{"formula": "one C atom on defective freestanding ML h-BN (single V_B)", "xc": "rev-vdW-DF2 on r²SCAN+rVV10 geometries", "remark": "r2SCAN+rVV10 missed the one such barrier measured; partly strain, at r2SCAN+rVV10's lattice constant", "relative energy of the penetration transition state, pristine-sheet adatom reference [eV]": -12.42}
{"formula": "one Ag atom on free-standing monolayer 1H-MoS2 with two S vacancies, one in each face and as close as they can be, at 2% biaxial tension", "xc": "RPBE on r²SCAN+rVV10 geometries", "remark": "the same calculation in r2SCAN+rVV10 missed its lab check", "relative energy of the deepest site (zero: adatom on pristine sheet) [eV]": -1.49}
{"formula": "one Pt atom on free-standing single-layer 1H-MoS2 with 2 S vacancies at nearest separation across the two faces, at +6% (tensile) biaxial strain", "xc": "r²SCAN+rVV10", "remark": "this method missed its lab check", "relative energy of the deepest site (zero: adatom on pristine sheet) [eV]": -3.73, "energy at the through-sheet saddle point with respect to an adatom on the defect-free sheet [eV]": -3.72}
{"formula": "single Na adatom on freestanding graphene with one C vacancy, lattice expanded 2% in both in-plane directions", "xc": "r²SCAN+rVV10", "remark": "this method missed its lab check; the saddle is unconfirmed", "energy at the through-sheet saddle point with respect to an adatom on the defect-free sheet [eV]": 3.81}
{"formula": "one Cl atom on free-standing graphene with a six-atom hole (one ring) whose 6 rim atoms each carry one H", "xc": "r²SCAN+rVV10", "remark": "r2SCAN+rVV10 missed the one such barrier measured", "relative energy of the penetration transition state, pristine-sheet adatom reference [eV]": 0.89}